Calculated properties

When the (1 1 0) facet of In2Sr5P6 (Pbam, orthorhombic) (terminated by a half-occupied layer of Sr over In, from the bulk band edges) is calculated with r2SCAN+rVV10, the electron affinity is 2.51 eV. When Ge vacancy in GeNb2Te4 (P21/c) (in the growth that favours it most) is calculated with r2SCAN+rVV10 with HSE06 band edges (remark: further charges may be stable), the formation energy with the Fermi level at midgap is 1.03 eV. When the (1 1 0) facet of Zr5BN4 (I4/m, tetragonal) (terminated by ZrN over ZrN and ZrB) is calculated with DFT (r2SCAN), the mean in-plane tensile surface stress is 0.4 N/m. We ran DFT (r2SCAN) on a self-trapped hole (STH) in magnesium silicon phosphide (Pna21, orthorhombic) (remark: no self-trapped carrier was found) and found that its polaron self-trapping energy is 0.00 eV.